First-principles data

r2SCAN+rVV10 predicts that Nb0.12Ba0.09Te0.79O1.97 glass (remark: a learned potential made the glass) has a density ρ of 5.357 g/cc, an elastic modulus of 43.505 GPa, an average cation coordination of 4.622, an average bond length of 2.106 Å and a per-atom formation energy of -1.507 eV atom⁻¹.

r2SCAN+rVV10 predicts that Si0.62Al0.22Ca0.16O1.73 glass (remark: a learned potential made the glass) has a density ρ of 2.59 g/cc.

r2SCAN+rVV10 predicts that amorphous Hf66Y34 oxynitride with 30% N (remark: a learned potential made the glass) has a density ρ of 8.258 g/cc, an elastic modulus of 140.397 GPa, an average cation coordination of 5.987, an average bond length of 2.193 Å and a per-atom formation energy of -3.135 eV atom⁻¹.

r2SCAN+rVV10 gives Ge11Te89 glass (remark: a learned potential made the glass) a density ρ of 5.617 g/cc, an elastic modulus of 19.030 GPa, a ⟨CN⟩ of 2.410, an average bond length of 2.781 Å and a per-atom formation energy of 0.106 eV atom⁻¹.